[DFT-r2SCAN] In2Rh4Mg2B (I4/mmm): rhodium 4d density of states at the Fermi energy per eV per rhodium atom = 0.30, indium 5s density of states at the Fermi energy per eV per indium atom = 0.068, indium 5p density of states at the Fermi energy per eV per indium atom = 0.19, boron 2p density of states at the Fermi energy per eV per boron atom = 0.19
[DFT-r2SCAN] Al11RhMg17 (Cm): rhodium 4d density of states at the Fermi energy per eV per rhodium atom = 0.41, aluminum 3p density of states at the Fermi energy per eV per aluminum atom = 0.30
[DFT-r2SCAN] Zn6Ni6Ca (Immm): calcium 3d density of states at the Fermi energy per eV per calcium atom = 0.33, nickel 3d density of states at the Fermi energy per eV per nickel atom = 0.65, zinc 3d density of states at the Fermi energy per eV per zinc atom = 0.012
[DFT-r2SCAN] VTi3N4 (Pm-3m): titanium 3d density of states at the Fermi energy per eV per titanium atom = 0.49, vanadium 3d density of states at the Fermi energy per eV per vanadium atom = 0.44, nitrogen 2p density of states at the Fermi energy per eV per nitrogen atom = 0.093
[DFT-r2SCAN] Hf3ScMg2N6 (C2/m): scandium 3d density of states at the Fermi energy per eV per scandium atom = 0.32, hafnium 5d density of states at the Fermi energy per eV per hafnium atom = 0.24, nitrogen 2p density of states at the Fermi energy per eV per nitrogen atom = 0.045
[DFT-r2SCAN] Ir2Mg2Sr (I4/mmm): strontium 4d density of states at the Fermi energy per eV per strontium atom = 0.055, iridium 5d density of states at the Fermi energy per eV per iridium atom = 0.32
[DFT-r2SCAN] Pt9Al2Sb (P4/mmm): platinum 5d density of states at the Fermi energy per eV per platinum atom = 0.57, aluminum 3p density of states at the Fermi energy per eV per aluminum atom = 0.025, antimony 5s density of states at the Fermi energy per eV per antimony atom = 0.002, antimony 5p density of states at the Fermi energy per eV per antimony atom = 0.082
[DFT-r2SCAN] ZnCuP (C2): copper 3d density of states at the Fermi energy per eV per copper atom = 0.007, zinc 3d density of states at the Fermi energy per eV per zinc atom = 0.001, phosphorus 3p density of states at the Fermi energy per eV per phosphorus atom = 0.020